Computed values

Co4AgAl5 (space group #123), (110) surface, 6.0 Å thick layer / r²SCAN / WF 4.8 eV
KNaCdSnS4 (space group #82) / GGA-PBEsol / average volume per atom 26 Å³/atom
Ta9As2Te16 (space group #1), middle one of the dopant pairs / r²SCAN+rVV10+SOC / electronic density of states near the Fermi level (within about 0.4 eV) 0.362 states/eV per atom
KIrS2 (space group #160), (11-20) surface, 9.2 Å thick layer / r²SCAN-L (remark: doubtful: it includes the strain energy of another functional's geometry) / E_surf 0.9 J m-2
TaNb4Ga3 (space group #15), neutral V_Nb, 32-atom supercell / HISS / electronic density of states near the Fermi level (within about 0.4 eV) 0.425 states/eV per atom
Hf2C (space group #227), Nb_Hf, on 1 of 32 sublattice sites / r²SCAN / lattice parameter along the a axis 9.231 Å / average bond length at the dopant site (3 nearest neighbors) 2.196 Å / atomic volume change ΔΩ/Ω0 -0.399 %
plutonium trichloride (space group #176), (0001) surface, 6.2 Å thick layer / GGA-PBEsol (remark: doubtful) / WF 5.1 eV
YNiAl3 (space group #62), (010) surface, 8.0 Å thick layer / DFT-LDA / electronic density of states near the Fermi level (within about 0.2 eV) 0.588 states/eV per atom
LaOH (space group R-3m), neutral Li interstitial, 24-atom cell, from the pure elements / HSE (remark: doubtful: it includes the strain energy of another functional's geometry) / E_f 1.0 eV
Y5Sc3C2N2S4 (space group #8) / r²SCAN / average nearest-neighbor distance around Y (CN = 6) 2.594 Å / average nearest-neighbor distance around Sc (CN = 6) 2.568 Å
Co3PdNi2 (space group P-6m2), (11-20) surface, 7.6 Å film / PET-OMat-S (machine-learned potential) / E_surf 2.1 J m-2
ordered Cd0.125Hg0.5Zn0.375Te (space group #35) / GGA-PBEsol / calculated energy gap between occupied and unoccupied states 0.000 eV
Pb3Sn2SeTe4 (space group I4/mmm), (110) surface, 12.6 Å film / HSE / calculated Eg 0.9 eV
ordered Sn0.375Ge0.375Si0.25 (space group #25), Tl_Sn (next to 4 Si), on 1 of 12 sublattice sites / mBEEF (remark: doubtful: it includes the strain energy of another functional's geometry) / substitutional energy 0.9 eV
Mo8Ru (space group #139) / r²SCAN+SOC / calculated Eg 0.0 eV
Ti5PdSb2 (space group #15) / r²SCAN+SOC / electronic density of states near the Fermi level (within about 0.4 eV) 1.115 states/eV per atom
Ti2VSn, (110) film, roughly 12 angstroms thick, using the ordered phase's crystallographic axes, outermost tin atoms replaced by silicon / BEEF-vdW / DOS spin polarization near EF -14.26 % / largest atomic spin magnetic moment 1.431 μ_B
Rh2AgSi (space group #123) / optB86b-vdW / electronic density of states near the Fermi level (within about 0.2 eV) 0.471 states/eV per atom / average electron speed at the Fermi level 5.201 10⁵ m/s
FeCo4Si3 (space group #65) / PET-OMat-S (machine-learned potential) (remark: doubtful: the cell and its end members may not have kept one structure) / enthalpy of mixing ΔH_mix from the Cmmm end members Fe5Si3 and Co5Si3 8.071 meV atom⁻¹
Ta3In (space group P4/mmm) / PET-OMat-S (machine-learned potential) / average volume per atom 19 Å³/atom
Cr4Rh4Ni5 (space group I4/m) / GGA-PBEsol / calculated Eg 0.0 eV
Ti2S3Te (space group Pm) / HSE06+D3(BJ) / calculated Eg 0.0 eV
Ge3Si2C (space group #119), neutral V_Ge (next to 4 Si), supercell size: 54 atoms, reference: pure elements / optB86b-vdW (remark: doubtful: it includes the strain energy of another functional's geometry) / E_f 1.1 eV
LaPd4Ge2 (space group #136), (001) surface, 5.9 Å thick layer / PET-OMat-S (machine-learned potential) / E_surf 1.2 J m-2
ordered Hf0.5Ti0.5C, (100) film, ~10 Å thick ({110} of the parent cubic lattice), outermost Ti replaced by Nb / HSE / calculated Eg 0.0 eV
Sc3MoN4 (space group #13), (110) surface, 7.9 Å thick layer / r²SCAN / nearest-neighbor distance averaged over all atoms 2.079 Å / slab thickness between the outermost nuclei 7.147 Å / shortest interatomic distance 1.993 Å
Zn2SnGeP4 (space group I-4), In substituting for Zn (site 2 of 2), 1 in 10 / r²SCAN / lattice parameter along the a axis 5.581 Å / cell parameter along the c axis 11.11 Å / average bond length at the dopant site (4 nearest neighbors) 2.550 Å / atomic volume change ΔΩ/Ω0 1.911 %
ordered Sn0.5Ge0.5S0.5Se0.5 (space group #11), sheet, number of layers: 1 / rev-vdW-DF2 / E_vac − E_VBM 4.9 eV
Ta4GaTe3SeS4 (space group R3m) / HSE / electronic density of states near the Fermi level (within about 0.4 eV) 0.401 states/eV per atom
SnPt3S2Se6 (space group Pm) / HSE06+D3 / calculated Eg 1.1 eV
cubic barium stannate (space group #221), Ce_Ba, on 1 of 8 sublattice sites / PET-OMat-S (machine-learned potential) / substitutional energy -0.6 eV
Mn4FeNi5 (space group #12), neutral V_Mn (next to 2 Fe, 4 Mn and 8 Ni), 30-atom supercell / r²SCAN / electronic density of states near the Fermi level (within about 0.4 eV) 0.625 states/eV per atom / DOS spin polarization near EF -54.15 % / total spin magnetic moment of the cell 63.63 μ_B / largest atomic spin magnetic moment 3.795 μ_B